r2SCAN+rVV10 gives the Co_Cu defect in orthorhombic CuGeO3 (1 out of 6) (remark: not the ground state; doubtful) a net spin moment of the cell of 8 μB and a largest spin moment on one atom of 2.606 μB. BEEF-vdW predicts that the (101) CuTiGeSi surface (space group P4/nmm, No. 129) (film thickness 10.0 Å) has a work function of 5.1 eV. r²SCAN predicts that Cu3AlS4 (space group I-42m) has a lattice constant a of 5.207 Å and a lattice constant c of 10.56 Å. PBEsol gives the (10-10) Rb2Sb2Al2O7 surface (space group P-3m1, No. 164) (film thickness 14.8 Å) an ionization energy of 4.1 eV.